Calculated properties

| compound | symmetry | functional | theoretical smallest valence-to-conduction band separation at the same k-point [eV] |
|---|---|---|---|
| tetragonal Ag2MnGeS4 | I-4 | HSE06 | 2.32 |